compound & space group & system & theory & result \\
\hline
HfCo & Pm$\bar{3}$m & same cell size and shape as TiCo & DFT (PBE) & magnetic moment 0.00 μB per atom \\
AgIn & P4/mmm & - & DFT (PBE) & crystal density 8.681 g cm⁻³; average nearest-neighbor distance 3.090 Å; unit-cell edge length a 3.158 Å; c 4.271 Å; mean distance between the silver site and the 12 closest atoms 3.113 Å \\
MgZnO2 & R-3m & +1% biaxial strain in the (0001) plane & CHGNet 0.3.0 (machine-learned potential) & total energy per atom referenced to zero strain 1.760 meV atom⁻¹; average in-plane stress (tensile positive) 2.786 GPa \\
TaWMoP$_3$ & Amm2 & +2.4% [100] uniaxial strain, lateral dimensions fixed & DFT (PBEsol) & average nearest-neighbor distance 2.485 Å; minimum distance from W to its nearest neighbors 2.475 Å; longest W–X distance (X = first-shell neighbor) 2.489 Å \\